Calculated properties

| formula | case | method | remark | result |
|---|---|---|---|---|
| a-Si3N4 with 4.3 NH2/nm² and 4.3 NH/nm² | reaction NH2* + AcOH → OAc* + NH3 (AcOH = acetic acid), A = 1.16 nm² per cell | ωB97M-V//r2SCAN+rVV10 | r2SCAN+rVV10 missed its lab check on barriers; an unconfirmed saddle; its edge-sharing tetrahedra may be unusually reactive; one patch of a glass that a learned potential made; the slab has a lower form | activation barrier (from the adsorbed state) 0.78 eV; transition-state energy (relative to the separated reactants) -0.16 eV |
| a-SiO2, surface OH number density = 4.1 per nm² | etch step (*O)SiF3 + HF(g) + HF(g) → *OH + HF(g) + SiF4(g) (HF breaking the last Si-O back bond, with a second HF as the proton's relay; once the site has reacted with 1 HF), bonded neighbors of one Si in the initial state: F (1.56 Å), F (1.57 Å), F (1.57 Å), O (1.59 Å), lateral cell area 1.45 nm² | HSE06-D3(BJ)//r2SCAN+rVV10 | r2SCAN+rVV10 missed its lab check on barriers; one patch of a glass that a learned potential made; one site of one small amorphous model; the surface is metastable, as it has a lower form | activation barrier (from the adsorbed state) 1.50 eV; transition-state energy (relative to the separated reactants) 0.27 eV; reverse barrier (from the adsorbed products) 1.21 eV |
| Si(110):H (1 H per top Si) | etch step (*Si)(*SiH)2Si(OH) + HF(g) → (*Si)(*SiH)SiF(OH) + *SiH2 (HF breaking the Si-Si chain bond), simulation cell of 1.25 nm² | RPBE//r2SCAN+rVV10 | r2SCAN+rVV10 missed its lab check on barriers | activation barrier (from the adsorbed state) 1.93 eV; transition-state energy (relative to the separated reactants) 1.71 eV; reverse barrier 1.31 eV |
| otherwise H-covered Ge(001)-2×1, strained by +1.5% in its plane | reaction Cl* + H* → HCl(g) (recombinative desorption) with one atom from each of two neighbouring top atoms that aren't dimerised (GeH-Cl and GeH-H), 2.64 nm² cell | r2SCAN+rVV10 | this method missed its lab check on barriers; a lower path may exist | activation barrier 1.95 eV; reverse barrier (from the adsorbed products) 1.52 eV |
| (2×1) oxygen-covered W(110) surface (½ ML in threefold sites) | reaction Hf(NEtMe)4 → Hf(NEtMe)3* + NEtMe* (Hf(NEtMe)4 = tetrakis(ethylmethylamido)hafnium), A = 1.13 nm² per cell | rev-vdW-DF2//r2SCAN+rVV10 | r2SCAN+rVV10 missed its lab check on barriers; crowded by its periodic images | activation barrier (from the adsorbed state) 0.11 eV; transition-state energy (relative to the separated reactants) -2.06 eV |
| otherwise H-covered 4H-SiC(11-20) | reaction SiH4(g) → SiH3* + H* (dissociative adsorption; SiH3 goes to the C atom and H to the Si atom) at two bonded surface atoms (bare Si and bare C), 1.07 nm² cell | ωB97M-V//r2SCAN+rVV10 | r2SCAN+rVV10 missed its lab check on barriers | activation barrier (from the adsorbed state) 0.17 eV; transition-state energy (relative to the separated reactants) -0.27 eV; reverse barrier 2.62 eV; overall barrier (largest rise from any state to a later one) 0.17 eV |
| AlN(10-10) (clean surface) | etch step CH3F(g) → CH3 (on 1 N) + F (on 1 Al) (CH3F breaking its C-F bond), simulation cell of 0.93 nm² | r2SCAN+rVV10 | not checked against measurements | activation barrier (from the adsorbed state) 0.90 eV; transition-state energy (relative to the separated reactants) -0.09 eV; reverse barrier 3.71 eV |
| Si0.5Ge0.5(100)-(2×1), with one H on each dimer atom | etch step (*Ge)2(*GeH)Si(OH) + H2O(g) + H2O(g) → (*Ge)2Si(OH)2 + *GeH2 + H2O(g) (H2O breaking the Si-Ge dimer bond, with a second H2O as the proton's relay), at the Si that starts bonded to O at 1.66, Ge at 2.39, Ge at 2.39 and Ge at 2.46 Å, whose 2.46 Å bond breaks, 1.22 nm² cell | HSE06-D3(BJ)//r2SCAN+rVV10 | r2SCAN+rVV10 missed its lab check on barriers; one random arrangement of the alloy | activation barrier (from the adsorbed state) 1.05 eV; transition-state energy (relative to the separated reactants) 0.19 eV; reverse barrier (from the adsorbed products) 1.27 eV |
| clean ruthenium (0001) surface | reaction MoCl5 → MoCl4* + Cl* (dissociative adsorption), A = 1.01 nm² per surface cell | rev-vdW-DF2//r2SCAN+rVV10 | r2SCAN+rVV10 missed its lab check on barriers | activation barrier (from the adsorbed state) 0.15 eV; transition-state energy (relative to the separated reactants) -5.07 eV |
| clean Cu(111) slab | etch step CH3Cl(g) → CH3 (on 3 Cu) + Cl (on 3 Cu) (CH3Cl breaking its C-Cl bond), surface area of 0.88 nm² per cell | rev-vdW-DF2//r2SCAN+rVV10 | not checked against measurements | activation barrier (from the adsorbed state) 0.76 eV; transition-state energy (relative to the separated reactants) 0.46 eV; reverse barrier 1.56 eV; overall barrier (largest rise from any state to a later one) 0.76 eV |
| hydroxylated monoclinic HfO2(-111), with 2.3 terminal OH, 2.3 bridging OH and 2.3 H2O per nm² | etch step *Hf + *OH + HF(g) → *Hf-F + H2O(g) (HF turning OH into H2O), 1.31 nm² cell | RPBE//r2SCAN+rVV10 | not checked against measurements | activation barrier (from the adsorbed state) 0.24 eV; transition-state energy (relative to the separated reactants) -0.23 eV; reverse barrier (from the adsorbed products) 0.66 eV |
| clean Si(001)-(2×1) with one subsurface Ga atom just below the reaction site | reaction SiH4(g) → SiH3* + H* (dissociative adsorption) at the two atoms of one dimer (bare Si and bare Si), A = 2.36 nm² per surface cell | HSE06-D3(BJ)//r2SCAN+rVV10 | r2SCAN+rVV10 missed its lab check on barriers | activation barrier (from the adsorbed state) 0.30 eV; transition-state energy (relative to the separated reactants) -0.20 eV; reverse barrier 2.10 eV |
| P2O5-SiO2 glass with an atomic ratio Si:P of 8:1 (model composition Si32P4O74) | reaction Si-O + H2 → Si-H + H-O of one molecule with one Si-O bond, for the bond that gave the lowest TS in the search | rev-vdW-DF2 on r2SCAN+rVV10 geometries | barely checked against measurements; the glass is a bond-switching model; probably about 0.2 eV too low, to judge by coupled cluster on molecules | activation barrier (from the molecule's lowest state beside the bond) 2.09 eV |
| amorphous Si2N2O with 1.7 NH2, 3.4 OH and 3.4 NH per nm² | reaction NH2* + aniline → NHPh* + NH3 (surface group's replacement), in-plane supercell area of 1.18 nm² | rev-vdW-DF2//r2SCAN+rVV10 | not checked against measurements; a higher saddle may lie on the way; its edge-sharing tetrahedra may be unusually reactive; one patch of a glass that a learned potential made | activation barrier (from the adsorbed state) 1.54 eV; transition-state energy (relative to the separated reactants) 0.75 eV; reverse barrier (from the adsorbed products) 1.34 eV; overall barrier (largest rise from any state to a later one, desorption included) 1.54 eV |
| pristine (100) surface of TiN | reaction NMe3 → C3H8N* + H* (by C-H scission, with the H going to the surface's N; NMe3 = trimethylamine), A = 1.16 nm² per cell | r2SCAN+rVV10 | this method missed its lab check on barriers | activation barrier (from the adsorbed state) 1.48 eV; transition-state energy (relative to the separated reactants) 0.36 eV |